Computed values

RuIrAgMo (space group P3m1) by r²SCAN → density of states N(E) averaged over approximately E_F ± 0.2 eV 0.716 states/eV per atom, avg. Fermi velocity v_F 4.979 10⁵ m/s, orientationally averaged unscreened plasma frequency 6.184 eV, basal-plane Drude plasma energy ħω_p 6.924 eV, intraband plasma energy for polarisation parallel to the c axis 4.339 eV, (ρλ)_avg over directions 7.803 10⁻¹⁶ Ω m²
AgSb (space group P3m1) by PBEsol (remark: doubtful) → density of states N(E) averaged over approximately E_F ± 0.2 eV 0.371 states/eV per atom, avg. Fermi velocity v_F 9.234 10⁵ m/s
VNbCN (space group R3m) by PW91 → density of states N(E) averaged over approximately E_F ± 0.2 eV 0.421 states/eV per atom, avg. Fermi velocity v_F 4.673 10⁵ m/s
cubic ZrC by r²SCAN → density of states N(E) averaged over approximately E_F ± 0.2 eV 0.134 states/eV per atom, orientationally averaged unscreened plasma frequency 3.212 eV, (ρλ)_avg over directions 32.54 10⁻¹⁶ Ω m²
VWN2 (space group Imm2) by r²SCAN → density of states N(E) averaged over approximately E_F ± 0.2 eV 0.506 states/eV per atom, avg. Fermi velocity v_F 3.950 10⁵ m/s, G_VRH 247.3 GPa, E_VRH 609.5 GPa, Hill-averaged Poisson ratio 0.232, longitudinal wave velocity of the polycrystalline aggregate 7.802 km/s
TiTaC2 (space group P4/mmm), on the lattice of ZrTaC2 by PBE → density of states N(E) averaged over approximately E_F ± 0.2 eV 0.341 states/eV per atom, avg. Fermi velocity v_F 6.208 10⁵ m/s
CaPb3 (space group Pm-3m), on the lattice of LaPb3 by LDA → density of states N(E) averaged over approximately E_F ± 0.2 eV 0.368 states/eV per atom
PbH2 (space group P42/mnm) by PBEsol → density of states N(E) averaged over approximately E_F ± 0.2 eV 0.139 states/eV per atom, c11 31.79 GPa, c12 32.14 GPa, c13 29.15 GPa, c33 84.08 GPa, c44 11.17 GPa
γ-TiAl (space group P4/mmm) by vdW-DF-cx → density of states N(E) averaged over approximately E_F ± 0.2 eV 0.895 states/eV per atom, avg. Fermi velocity v_F 3.730 10⁵ m/s, orientationally averaged unscreened plasma frequency 4.897 eV, basal-plane Drude plasma energy ħω_p 5.079 eV, intraband plasma energy for polarisation parallel to the c axis 4.512 eV, (ρλ)_avg over directions 8.708 10⁻¹⁶ Ω m²
hcp Mg (space group P63/mmc), at 0.5 GPa by WC (remark: doubtful) → density of states N(E) averaged over approximately E_F ± 0.2 eV 0.371 states/eV per atom
B1 NbC, at 6 GPa by LDA → density of states N(E) averaged over approximately E_F ± 0.2 eV 0.348 states/eV per atom, avg. Fermi velocity v_F 8.385 10⁵ m/s, G_VRH 239.6 GPa, E_VRH 588.0 GPa, c11 808.6 GPa, c12 134.7 GPa; vs measured: NbC (Fm-3m) at ambient pressure: Young's modulus = 580 GPa; NbC (cubic, Fm-3m) at ambient pressure: shear modulus = 200 GPa (293 K); NbC (rock salt, Fm-3m) at ambient pressure: C11 = 620 GPa (single crystal), C12 = 200 GPa (single crystal)
B2 AuZn (space group Pm-3m), at 5 GPa by PBE → density of states N(E) averaged over approximately E_F ± 0.2 eV 0.231 states/eV per atom, avg. Fermi velocity v_F 15.03 10⁵ m/s
ZrSiTe (space group P4/nmm) by PBEsol (remark: doubtful) → density of states N(E) averaged over approximately E_F ± 0.2 eV 0.091 states/eV per atom
L12 NaPb3 by PBEsol → density of states N(E) averaged over approximately E_F ± 0.2 eV 0.505 states/eV per atom, G_VRH 13.35 GPa, E_VRH 35.91 GPa, c11 50.69 GPa, c12 32.72 GPa, c44 17.40 GPa
WTaN2 (space group P3m1) by PBEsol → density of states N(E) averaged over approximately E_F ± 0.2 eV 0.756 states/eV per atom, avg. Fermi velocity v_F 2.775 10⁵ m/s, orientationally averaged unscreened plasma frequency 4.153 eV, basal-plane Drude plasma energy ħω_p 4.392 eV, intraband plasma energy for polarisation parallel to the c axis 3.627 eV, (ρλ)_avg over directions 9.422 10⁻¹⁶ Ω m²
hexagonal NbB2, -1% biaxial strain in the (11-20) plane by PBE+SOC → density of states N(E) averaged over approximately E_F ± 0.2 eV 0.330 states/eV per atom, avg. Fermi velocity v_F 8.306 10⁵ m/s
MgAlSi (space group P4/nmm), on the lattice of NaAlSi by PBE → density of states N(E) averaged over approximately E_F ± 0.2 eV 0.413 states/eV per atom
Mo3Ni (space group Pm-3m) by SCAN → density of states N(E) averaged over approximately E_F ± 0.2 eV 0.766 states/eV per atom, avg. Fermi velocity v_F 5.448 10⁵ m/s
AuZn2 (space group Fm-3m) by PBE → density of states N(E) averaged over approximately E_F ± 0.2 eV 0.376 states/eV per atom, avg. Fermi velocity v_F 10.98 10⁵ m/s
rock salt ScP by PBEsol+SOC → density of states N(E) averaged over approximately E_F ± 0.2 eV 0.129 states/eV per atom
CsCl-type LiHg by LAK → density of states N(E) averaged over approximately E_F ± 0.2 eV 0.340 states/eV per atom, avg. Fermi velocity v_F 11.15 10⁵ m/s
α-Sn (space group Fd-3m), at 4 GPa by PBE → density of states N(E) averaged over approximately E_F ± 0.2 eV 0.040 states/eV per atom
ScC2 (space group P6/mmm) by r²SCAN → density of states N(E) averaged over approximately E_F ± 0.2 eV 0.330 states/eV per atom, avg. Fermi velocity v_F 6.716 10⁵ m/s
NbRuNiSi2 (space group I-4m2), on the lattice of ZrRuNiSi2 by AM05 → density of states N(E) averaged over approximately E_F ± 0.2 eV 0.572 states/eV per atom
TaVW2 (space group P4/mmm), on the lattice of TaNbW2 by PBE → density of states N(E) averaged over approximately E_F ± 0.2 eV 0.906 states/eV per atom, avg. Fermi velocity v_F 5.058 10⁵ m/s
Nb3Al (space group Immm) by r²SCAN → density of states N(E) averaged over approximately E_F ± 0.2 eV 0.913 states/eV per atom, avg. Fermi velocity v_F 3.427 10⁵ m/s, orientationally averaged unscreened plasma frequency 4.545 eV, (ρλ)_avg over directions 9.895 10⁻¹⁶ Ω m²
L12 YIn3 by LDA → density of states N(E) averaged over approximately E_F ± 0.2 eV 0.436 states/eV per atom, avg. Fermi velocity v_F 7.444 10⁵ m/s
Ba2N (space group R-3m), +2% biaxial strain in the (0001) plane by optB88-vdW → density of states N(E) averaged over approximately E_F ± 0.2 eV 0.559 states/eV per atom, avg. Fermi velocity v_F 3.014 10⁵ m/s, E_strained − E_unstrained 5.462 meV atom⁻¹, ⟨σ_∥⟩ (tension positive) 1.391 GPa
TiN by PBE → density of states N(E) averaged over approximately E_F ± 0.2 eV 0.425 states/eV per atom, avg. Fermi velocity v_F 7.029 10⁵ m/s
Ag (space group Fm-3m) by r²SCAN+rVV10 → density of states N(E) averaged over approximately E_F ± 0.2 eV 0.255 states/eV per atom, avg. Fermi velocity v_F 14.79 10⁵ m/s
Au2SnIn (space group P3m1) by PBEsol (remark: doubtful) → density of states N(E) averaged over approximately E_F ± 0.2 eV 0.373 states/eV per atom
B2 RuAl by r²SCAN → density of states N(E) averaged over approximately E_F ± 0.2 eV 0.747 states/eV per atom, avg. Fermi velocity v_F 5.859 10⁵ m/s, orientationally averaged unscreened plasma frequency 8.004 eV, (ρλ)_avg over directions 5.610 10⁻¹⁶ Ω m²